crystal; symmetry; case; measured; theory; remark; formation energy from the elements [eV per atom]
ordered CdSe0.5Te0.5; C2/m; -; -; DFT (LDA); doubtful: it includes the strain energy of another functional's geometry; -0.23
KSrWNbO6; F-43m; -; -; DFT (r2SCAN); -; -2.77
InGa2As3; Pm; Pm order with 50% unlike pairs; -; PET-MAD-S 1.6 (machine-learned potential); -; -0.40
HfGeTi2Se8; Pmm2; -; -; r2SCAN+rVV10; -; -0.94
MoSeTe; R3m; -; -; PBE+D3(BJ); -; -0.45
lead titanium iodide (PbTiI6); R3; -; -; vdW-DF2; -; -1.28
scandium indium gallium nitride (Sc3InGa2N6); Cm; -; -; DFT (PBE); doubtful: it includes the strain energy of another functional's geometry; -0.86
Pb2HfZrO6; P4/mmm; -; -; revPBE; -; -2.42
willemite-II Si3N4; I-43d; -; Si3N4 (phase not stated): formation enthalpy = -787.8 kJ/mol, or -1.166 eV/atom (298.15 K); DFT (PBE); -; -1.00
cesium gold copper oxide (Cs6AuCuO2); P-6m2; -; -; RPBE+D3; doubtful: it includes the strain energy of another functional's geometry; -0.50
strontium zirconium lead oxide (Sr2ZrPbO6); Pmm2; -; -; DFT (PBE); -; -2.45
V2S2SeTe; P3m1; -; -; PBE+D3(BJ); -; -0.72
ordered InP0.5Sb0.5; P3m1; -; -; PET-OMAD-S (machine-learned potential); -; -0.09
ZrSSe; C2/m; -; -; r2SCAN+rVV10; doubtful: it includes the strain energy of another functional's geometry; -1.71
MgSiBi2; P3m1; -; -; DFT (PBE); doubtful: it includes the strain energy of another functional's geometry; 0.25
ZrGeSiO6; P2; -; -; DFT (PBEsol); -; -2.58
Be3MgS2Te2; R3m; -; -; DFT (r2SCAN); -; -0.87
ScB5N6; Cm; -; -; rev-vdW-DF2; -; -1.28
SiGe3; P3m1; -; -; DFT (LDA); -; 0.03
fluorite IrO2; Fm-3m; -; IrO2 (P42/mnm): formation enthalpy = -240.2 kJ/mol; MACE-MPA-0 (machine-learned potential); -; -0.57
L10 NiFe; P4/mmm; P4/mmm symmetry prior to optimization; -; DFT (LDA); -; -0.05
AgInPCl; P3m1; -; -; PET-OMAD-S+D3(BJ) (machine-learned potential); -; -0.26
CsBC7; Amm2; -; -; PET-OMAD-S (machine-learned potential); -; -0.12
lead titanium tantalum selenide (PbTiTa2Se8); Cm; -; -; DFT (PBE); doubtful: it includes the strain energy of another functional's geometry; -0.58